Formula, Symmetry, Theory, Result
CoGeTeO6, No. 163, r²SCAN+U shifted to the HSE06 gap, ordinary refractive index at 589 nm 2.02; real part of the refractive index for E ∥ c at 589 nm 1.95
CsSrSbBr6, No. 149, r²SCAN+rVV10 shifted to the HSE06 gap, ordinary refractive index at 589 nm 1.98; real part of the refractive index for E ∥ c at 589 nm 1.97
HfSnO4, Cmmm, r²SCAN shifted to the HSE06 gap, index of refraction along a at a wavelength of 589 nm 1.96; refractive index along the b axis at 589 nm 1.97; real part of the refractive index for E ∥ c at 589 nm 2.07
TlAg2MoBr8, No. 2, r²SCAN+U+rVV10 shifted to the HSE06 gap, "589 nm refractive index along an indicatrix axis inclined at 24° to b 2.20; refractive index at 589 nm for light polarized at 30° to a 2.34; refractive index (589 nm, 14° from c) 2.36"